Calculated properties

Crystal	Space group	Method	Result
ordered Hf0.5Zr0.5O2	No. 14	r2SCAN	hole Frohlich coupling 3.44; hole polaron binding 299 meV; hole polaron mass 4.2 m_e; mean longitudinal polar phonon 83 meV
ordered LiTa0.25Nb0.75O3	No. 146	r2SCAN	hole Frohlich coupling 4.59; hole polaron binding 415 meV; hole polaron mass 15 m_e; mean longitudinal polar phonon 84 meV
La2CuS4	P21/c	r2SCAN	hole Frohlich coupling 2.41; hole polaron binding 63 meV; hole polaron mass 2.1 m_e; mean longitudinal polar phonon 25 meV
ordered Ga0.75Al0.25Sb	No. 215	r2SCAN+rVV10 and r2SCAN	hole Frohlich coupling 0.069; hole polaron binding 2.1 meV; hole polaron mass 0.32 m_e; mean longitudinal polar phonon 30 meV
B2 Ba1 H11 N1	No. 62	r2SCAN	hole Frohlich coupling 13.9; mean longitudinal polar phonon 37 meV
F1 I1 O2	No. 19	r2SCAN+rVV10 and r2SCAN	hole Frohlich coupling 4.11; hole polaron binding 233 meV; hole polaron mass 6.7 m_e; mean longitudinal polar phonon 54 meV
Ge2 Mg6 Si1	No. 71	r2SCAN	hole Frohlich coupling 0.354; hole polaron binding 13 meV; hole polaron mass 0.41 m_e; mean longitudinal polar phonon 37 meV
Ba1 F12 V2	No. 5	r2SCAN+rVV10 and r2SCAN	hole Frohlich coupling 16.2; mean longitudinal polar phonon 42 meV